Computed values

r2SCAN run on orthorhombic Mg8GaAl2 in Immm finished: stiffness matrix element C44 = 25.0 GPa, stiffness matrix element C55 = 13.4 GPa, stiffness matrix element C66 = 34.1 GPa
r2SCAN run on tetragonal Ba2Zn4Ge3Si in P-4m2 finished: incompressibility = 62 GPa
r2SCAN+rVV10 run on monoclinic Rb3K2InCl6 in C2/m finished: electron effective mass mn* (density of states) = 1.3 m0, conduction-band effective DOS at room temperature = 3.9e+19 cm⁻³, energy separation between the two lowest conduction bands = 0.48 eV, valence-band hole effective mass = 6.8 m0, hole density-of-states effective mass = 6.8 m0, valence band effective density of states Nv at room temperature = 4.4e+20 cm⁻³
HSE06 run on NaYbMnS3 in P21/m finished: calculated band gap = 0.51 eV
r2SCAN+rVV10 run on hexagonal Cs2KBi in P6_3/mmc finished: atomic volume = 51.6 Å3/atom
r2SCAN+rVV10 shifted to the HSE06 gap run on monoclinic C12H20O4 in P2_1 finished: nb(589 nm) = 1.60, real part of the refractive index at 589 nm with the electric field 15° off the a axis = 1.62, principal refractive index at 589 nm (axis inclined 37° to c) = 1.64
r2SCAN shifted to the HSE06 gap run on LiBaNpF8 in I-4 finished: photon energy at which the direct absorption coefficient reaches 1 μm⁻¹ = 3.41 eV, calculated absorption edge offset above Eg = 0.34 eV, photon energy at which the direct absorption coefficient reaches 10 μm⁻¹ = 5.33 eV, direct-transition absorption coefficient α(589 nm) = 0.00 per μm, η_max of an ideal 0.5 μm thick solar cell (direct transitions only) = 0.5 %
r2SCAN+U run on monoclinic ZnFe4F12 in C2/m finished: stiffness matrix element C46 = 0.3 GPa
r2SCAN run on tetragonal Ta5VSn2 in P-4m2 finished: largest sphere-integrated spin magnetic moment = 1.32 Bohr magnetons
r2SCAN run on TiNbSnC in P63mc finished: stiffness matrix element C11 = 247 GPa, stiffness matrix element C12 = 117 GPa, stiffness matrix element C13 = 108 GPa, stiffness matrix element C33 = 283 GPa, stiffness matrix element C44 = 104 GPa
r2SCAN run on Sr2Ni3GaGe4 in P-4m2 finished: maximum ρλ over the transport axes = 25.5 ×10⁻¹⁶ Ω m²
r2SCAN shifted to the HSE06 gap run on Ag2HfF7 in C2/c finished: real part of the refractive index at 589 nm with the electric field 5° off the a axis = 0.92, 589 nm index of refraction with vibration direction nearly normal to (001) = 1.70, nb(589 nm) = 1.76
r2SCAN run on orthorhombic Ba2GaAl3 in Pmm2 finished: plasma frequency = 1.60 eV, √⟨v_F²⟩ = 2.64 ×10⁵ m/s, ρ0 × λ = 60.9 ×10⁻¹⁶ Ω m², ħω_p,min = 0.89 eV, highest plasma frequency ωp in any direction = 1.88 eV, product of resistivity and electron mean free path along the most favourable axis = 44.7 ×10⁻¹⁶ Ω m²
r2SCAN run on trigonal LiAcBe2H8 in P-3 finished: stiffness matrix element C15 = -0.8 GPa
r2SCAN+rVV10 run on Ca2InSbP in P21/m finished: optical dielectric constant (real part, 633 nm) = 1.4, imaginary part of the dielectric function at 633 nm = 7.9
HSE06 run on trigonal MnGe2I6 in P-31m finished: calculated band gap = 3.03 eV
r2SCAN+U run on monoclinic Cr2P5O15 in P2/c finished: mean Bader charge on chromium atoms = 1.85 e, mean Bader charge on phosphorus atoms = 3.89 e, mean Bader charge on oxygen atoms = -1.54 e
r2SCAN shifted to the HSE06 gap run on monoclinic Al2VS4 in C2/m finished: photon energy at which the direct absorption coefficient reaches 1 μm⁻¹ = 3.21 eV, calculated absorption edge offset above Eg = 0.52 eV, photon energy at which the direct absorption coefficient reaches 10 μm⁻¹ = 3.59 eV, direct-transition absorption coefficient α(589 nm) = 0.00 per μm, η_max of an ideal 0.5 μm thick solar cell (direct transitions only) = 2.5 %
r2SCAN run on tetragonal Ca8Y in I4/mmm finished: atomic volume = 41.8 Å3/atom
r2SCAN run on tetragonal Zr2Ge in I4/mmm finished: formation energy from the elements = -0.75 eV atom⁻¹
r2SCAN run on orthorhombic Sc2NbCo2 in Immm finished: d ln μ/d ln V of the magnetic moment μ = 10.9, modulus of hydrostatic compression = 112 GPa
r2SCAN run on orthorhombic Sr6Pt2In in Immm finished: average Bader volume per Sr atom = 25.7 Å^3, average Bader volume per Pt atom = 42.7 Å^3, average Bader volume per In atom = 62.3 Å^3
r2SCAN run on cubic HfRuAl3 in Pm-3m finished: Hf 5d PDOS at EF (states/eV/Hf atom) = 0.59, Ru 4d PDOS at EF (states/eV/Ru atom) = 0.72, Al 3p PDOS at EF (states/eV/Al atom) = 0.16
r2SCAN run on tetragonal BaPdAuSn2 in P4/nmm finished: DOS(EF) (with SOC) = 0.48 per eV per atom
r2SCAN+rVV10 run on C6H18Cl2O6P2Pd in Cc finished: mean Bader charge on palladium atoms = 0.25 e, mean Bader charge on hydrogen atoms = 0.07 e, mean Bader charge on carbon atoms = 0.39 e, mean Bader charge on phosphorus atoms = 2.76 e, mean Bader charge on oxygen atoms = -1.36 e, mean Bader charge on chlorine atoms = -0.60 e
r2SCAN run on orthorhombic SrIrSb in Pnma, 121Sb nuclear gamma resonance (NGR) spectrum finished: isomer shift (IS) at the Sb site relative to InSb = 1.65 mm/s, antimony nuclear quadrupole coupling e²Qq = -3.21 mm/s, antimony electric field gradient (Vzz) = 7.32 ×10²¹ V/m², Sb quadrupolar asymmetry parameter ηQ = 0.21
r2SCAN+rVV10 run on monoclinic Cs2PaI2Br4 in C2/m finished: conduction-band effective mass = 9.10 m0
r2SCAN+rVV10 run on orthorhombic Ca7Bi3O2 in Cmmm finished: plasma frequency = 2.12 eV, √⟨v_F²⟩ = 3.61 ×10⁵ m/s, ρ0 × λ = 41.3 ×10⁻¹⁶ Ω m², ħω_p,min = 0.78 eV, highest plasma frequency ωp in any direction = 2.71 eV, product of resistivity and electron mean free path along the most favourable axis = 25.4 ×10⁻¹⁶ Ω m²
r2SCAN run on RhCu3Al6 in Pnnm finished: minimum Cu–Al interatomic distance = 2.47 angstrom, minimum Rh–Al interatomic distance = 2.49 angstrom
r2SCAN run on tetragonal BaPd8P4 in I4/m finished: atomic volume = 17.3 Å3/atom
r2SCAN run on tetragonal Ce2MgPd3Si4 in P-4m2 finished: minimum Pd–Si interatomic distance = 2.43 angstrom, minimum Mg–Si interatomic distance = 2.62 angstrom, minimum Ce–Si interatomic distance = 3.19 angstrom
r2SCAN+rVV10 run on orthorhombic FrAgThTe3 in Cmcm finished: atomic volume = 37.7 Å3/atom